First-principles data

Crystal & Space group & System & Functional & Remark & Result \\
\hline
Mo(C$_6$H$_6$)(CO)$_3$/Mo(110) & - & - & r2SCAN+rVV10//rev-vdW-DF2 & the same calculation in rev-vdW-DF2 missed its lab check & E$_{ad}$ (negative = bound) -5.86 eV; formation energy relative to Mo(s), CH$_4$(g), H$_2$O(g) and H$_2$(g) 8.16 eV \\
trimolybdenum silicide & Pm-3n & Mo antisite on the Si site (MoSi) & r2SCAN + dilute-defect thermodynamics & not checked against measurements & effective defect formation energy in the stoichiometric compound at low temperature 1.95 eV \\
aluminum nitride & - & Al vacancy defect neighboring substitutional Ge on the Al site (VAl–GeAl), lowest-energy configuration for each charge state & HSE & not checked against measurements & acceptor ionization energy (0/1−) 1.99 eV; pressure coefficient of ε(0/-1) − E$_V$ 1 meV/GPa; d[E$_C$ − ε(0/-1)]/dP 43 meV/GPa \\
cubic diamond (carbon) & - & In at a substitutional site (InC), 1×10²⁰ cm⁻³ of defects in the -1 charge state, neglecting phonon-carrier scattering & r2SCAN + T-matrix and Boltzmann transport & this method missed its lab check on dopants that give free carriers & avg. phonon-defect scattering rate (ΔIFC only, f = 4 THz) 0.26 ns⁻¹; avg. phonon-defect scattering rate (ΔIFC only, f = 6 THz) 1.4 ns⁻¹; avg. phonon-defect scattering rate (ΔIFC only, f = 8 THz) 5.0 ns⁻¹; avg. phonon-defect scattering rate (ΔIFC only, f = 12 THz) 53 ns⁻¹; avg. phonon-defect scattering rate (ΔIFC only, f = 16 THz) 200 ns⁻¹; avg. phonon-defect scattering rate (ΔIFC only, f = 24 THz) 110 ns⁻¹ \\
bimolecular oxidative-addition reaction between Co(CO)$_3$(g) and SiH$_4$(g) producing CoH(SiH$_3$)(CO)$_3$(g) & - & - & ωB97X-D3(BJ) & the bond is only partly broken in the product & Hirshfeld charge of the cobalt atom in the product -0.05 e \\
the reaction CH3NC* → CH2NC* + H* on Ni-terminated δ-Ni2Si(100) (axes b < a < c) & - & - & harmonic transition-state theory on r2SCAN+rVV10//rev-vdW-DF2 & the same calculation in rev-vdW-DF2 missed its lab check on barriers & decadic logarithm of the forward rate coefficient in s⁻¹ at 200 °C 3.1; decadic logarithm of the forward rate coefficient in s⁻¹ at 300 °C 4.7; decadic logarithm of the forward rate coefficient in s⁻¹ at 400 °C 5.9; 300 °C reverse rate constant per site at unit coverages, log10(k/s⁻¹) 9.2 \\
IGZO & P2/m & In vacancy defect neighboring substitutional Sn on the In site (VIn–SnIn), Ga and Zn ordered in rows, charge -1, spin 1/2, on the In site with 6 O at a mean 2.19 Å and the In site with 6 O at a mean 2.19 Å, about C1 symmetry, nucleus: In with 6 O at 2.13 to 2.22 Å, 5.06 Å from the atom with the most spin & r2SCAN on HSE06 geometries & the isotropic part lacks core polarization & isotropic hyperfine coupling constant a$_{iso}$ for ¹¹⁵In -7.83 MHz; b(¹¹⁵In) (A∥ = a + 2b) 0.27 MHz \\
an extra Mo atom in amorphous silicon oxycarbide with 9% C and no H & - & charge +1, mean over cells & HSE06 on r2SCAN geometries & not checked against measurements; the glass is a bond-switching model; a lower path may be missing & migration barrier over 10 Å from the lowest-energy site 2.26 eV \\
4H-silicon carbide & P6$_3$mc & substitutional O on the C site (OC), 4H host, spin-1/2 defect on the hexagonal carbon lattice site, net charge +1 & r²SCAN & - & O off-centering distance d$_{off}$ 0.44 angstrom \\
ruthenium aluminide & Pm-3m & $\mathrm{F_{i}}$ migration & r2SCAN+rVV10 + harmonic transition-state theory on rescaled r2SCAN geometries and vibrations & not checked against measurements; rough, as the barrier is comparable to kT; most of the impurity would be trapped at vacancies, so a measured diffusivity would be lower & log₁₀ D (D in m²/s) at 100 °C -8.5; log₁₀ D (D in m²/s) at 400 °C -8.0; log₁₀ D (D in m²/s) at 800 °C -7.7; Arrhenius activation energy E$_a$ of diffusion at 400 °C 0.09 eV; log10 of the diffusion pre-exponential factor D$_0$ (m²/s) at 400 °C -7.3 \\
tetragonal (P42/nmc) HfO2 with Sc on 3.12% of the cation sites and F on 1.56% of the anion sites & - & stress-free, one quasi-random Hf31ScO63F cell & r2SCAN+rVV10 & not checked against measurements & shortest pseudocubic lattice parameter 5.049 angstrom; intermediate pseudo-cubic cell parameter 5.049 angstrom; longest cell edge in the pseudocubic setting 5.177 angstrom \\
aqueous conversion of [Zn(C6H6O7)(H2O)3] (octahedral, singlet, ligand bound by 1 alcohol OH and 2 carboxyl O, protonated at carboxyl O and coordinated alcohol O) to [Zn(C6H6O7)(H2O)4] (octahedral, singlet, ligand bound by 1 alcohol OH and 1 carboxyl O, protonated at carboxyl O and coordinated alcohol O) & - & balanced by liquid water; ligand, in any protonation state: citrate & PBE0-D3(BJ)/SMD//B3LYP-D4 with no outer waters & not checked against measurements & standard free energy change ΔG° at 25 °C 6.7 kJ mol⁻¹ \\